First-principles data

hybrid DFT (HSE06) run on F2 H1 K1 (R-3m) finished: theoretical band gap = 8.74 eV
hybrid DFT (HSE06) run on Li2 Mn1 Se4 Sn1 (I-4), (001) biaxial strain, ε = -1.5% finished: theoretical band gap = 2.56 eV [observed: unstrained Li2 Mn1 Se4 Sn1 (orthorhombic): band gap = 2.03 eV]
LDA+SOC run on C4 Si1 Ti1 V2 (P3m1) finished: theoretical band gap = 0.00 eV
hybrid DFT (HSE06) run on Hf2 La1 Na1 O6 (R3) finished: theoretical band gap = 5.84 eV
HISS run on KHS (R3m) finished: theoretical band gap = 4.95 eV
hybrid DFT (HSE06) run on Br1 Cs1 F6 (R-3m), (11-20) biaxial strain, ε = +0.75% finished: theoretical band gap = 5.29 eV
r2SCAN+D3(BJ) run on As4 B1 Ga1 Sb2 (P3m1) finished: theoretical band gap = 0.00 eV
TPSS run on Mo3 Ru1 (P4/mmm) finished: theoretical band gap = 0.00 eV [observed: Mo3 Ru1 (A15, Pm-3n): band gap = 0 eV (a metal, no gap)]
vdW-DF-cx run on Au2Cu3In (P-6m2) finished: theoretical band gap = 0.00 eV
evGW0@r2SCAN run on CdB2GeO6 (R-3) finished: theoretical band gap = 6.17 eV
DFT-PBEsol run on Hg2Be2SSe3 (P3m1), on the lattice of Cd2Be2SSe3 (remark: doubtful: the gap is so narrow that the bands may be crossed or inverted) finished: theoretical band gap = 0.13 eV
DFT (LDA) run on Cd3 S3 Te1 Zn1 (Pm) finished: theoretical band gap = 0.64 eV